formula  space group  case  theory  remark  result
strontium palladium silicide SrPdSi3  I4mm  (100)-oriented surface, 10.7 Å film  HSEsol  -  WF 3.8 eV
In5P2Sb3  Cm  neutral P vacancy (site 1 of 2), 40-atom cell, from the pure elements  PBEsol  doubtful  formation energy E_f 1.6 eV
SrGeV2O8 (100)  C2/m  8.4 Å film  HSEsol  -  calculated electronic band gap 2.4 eV
La2Au3ZnGa4 intermetallic  P-4m2  -  r²SCAN  -  DOS within ~0.4 eV of EF 0.439 states/eV per atom